Simulation summary

Ag4C2S5O (P1, no. 1) | r2SCAN+D4 (remark: doubtful: the cell and its end members may not have kept one structure) | mixing enthalpy with respect to P21/m Ag2CO3 and P21/m Ag2CS3 -2.437 meV/atom